First-principles data

rhombohedral Sn6InCu3Au2 in R-3, #148 was studied in PET-OMat-S (machine-learned potential), where its C44 equals 15.43 GPa, its VRH Poisson's ratio equals 0.410, its polycrystalline P-wave velocity equals 2.935 km s⁻¹, its vt (polycrystal) equals 1.147 km s⁻¹ and its Debye temperature derived from elastic moduli equals 137.4 K.